DFT results

Compound	Symmetry	Case	Theory	Remark	Peak τ-scaled power factor σS²/τ at 900 K [×10¹⁰ W/(m K² s)]
SrSb2F12	P-1	free holes	r²SCAN+SOC	The holes are so heavy that they may hop rather than move in bands, which the calculation assumes	7.3